First-principles data

compound, space group, case, method, remark, result
triclinic Nb₂Pd₃O₈, "P1̄, no. 2", fixed Cu₃Nb₂O₈ cell, BEEF-vdW, -, DOS within ~0.4 eV of EF 0.281 states/eV per atom
TiVRu2Si4, P4/mmm, on the lattice of TiVNi2Si4, PBEsol+SOC, -, DOS within ~0.2 eV of EF 0.715 states/eV per atom; largest atomic spin magnetic moment 0.533 μ_B; maximum absolute local orbital moment 0.004 μ_B
tetragonal Ni₂RuW, "I4/mmm, no. 139", -, HISS, doubtful, Fermi velocity averaged over the Fermi surface 3.822 10⁵ m/s
hcp Cd, -, -0.75% uniaxial strain parallel to [112̄0], rSCAN, -, DOS within ~0.2 eV of EF 0.267 states/eV per atom; strain energy per atom 0.331 meV per atom; uniaxial stress σ (positive in tension) -0.321 GPa
beta-Sn, "I4₁/amd, no. 141", "(100) biaxial strain, ε = +2.4%", PBEsol+SOC, -, DOS within ~0.2 eV of EF 0.493 states/eV per atom; Fermi velocity averaged over the Fermi surface 12.10 10⁵ m/s
Au2TiAl, P4/mmm, -, PBEsol+SOC, -, DOS within ~0.2 eV of EF 0.650 states/eV per atom; largest atomic spin magnetic moment 0.677 μ_B; maximum absolute local orbital moment 0.014 μ_B
InGa4AlSb6, P3m1, -1.5% uniaxial strain along [11-20], r²SCAN, -, V/N 29.7 Å3/atom
tetragonal ZnCu₂Mg, "P4/mmm, no. 123", -, TM, -, DOS within ~0.2 eV of EF 0.263 states/eV per atom
monoclinic W₂MoTa₃B₆, "C2, no. 5", -, r²SCAN, -, V/N 10.8 Å3/atom
AuAlS2, C2, -, PBE0, -, calculated energy gap 3.24 eV
orthorhombic In₂CuLiTe₂Se₂, "Fmm2, no. 42", -, PBEsol, -, bulk modulus B0 41 GPa
tetragonal Pt₄Zr₃Sb₄, "I4̄2m, no. 121", -, PET-OMAD-S (machine-learned potential), -, elastic constant C44 49.86 GPa; ν_VRH 0.326; polycrystalline longitudinal elastic wave velocity vl 4.098 km/s; polycrystalline shear wave velocity 2.084 km/s; Debye temperature from elastic constants 245.3 K